Calculated properties

Q: What does r2SCAN on HSE06 geometries give for a defect pair of a substitutional Zn atom and a substitutional Ge atom in Si (elemental silicon) (charge +1, spin 3/2, about C3v symmetry, nucleus: Si with 4 Si at 2.35 to 2.36 Å, 3.82 Å from the atom with the most spin, mean of 3 alike) (remark: the ground state is unsure; probably depends on the cell's size; sensitive to the k-mesh; the isotropic part lacks core polarization)?
A: The isotropic HFCC of ²⁹Si is -1.93 MHz and the silicon-29 dipolar hyperfine coupling constant (A∥ − A<sub>iso</sub>)/2 is -1.22 MHz.